{"compound": "(110)-oriented IrRhZnGa surface", "space_group": "F-43m", "system": "8.5 Å thick film", "method": "r2SCAN meta-GGA", "remark": "doubtful", "mean density of states in a window of roughly ±0.2 eV centred on EF [states/eV per atom]": 0.505}
{"compound": "Sc6Rh5Ge", "space_group": "Immm", "system": "V_Rh^{0} (site 1 of 3), 24-atom host supercell, chemical potentials taken from the elemental phases", "method": "r2SCAN meta-GGA", "defect formation energy [eV]": 1.91}
{"compound": "(001)-oriented Ca2W2N5 surface", "space_group": "C2/m", "system": "11.4 Å thick film", "method": "HSE06 hybrid DFT", "work function φ [eV]": 2.62}
{"compound": "YNi6Ge6", "space_group": "P-31m", "system": "V_Ge^{0} (site 1 of 3), 39-atom host supercell, chemical potentials taken from the elemental phases", "method": "r2SCAN meta-GGA", "defect formation energy [eV]": 1.26}